Task: estimate the r²SCAN result for AgK2SbCl6 (Fm-3m).
Answer: atomic volume 29.7 Å3/atom

Q: What does r2SCAN+rVV10 give for Sn4Si3GeO16 (Imm2)?
A: The atomic volume is 10.0 Å3/atom.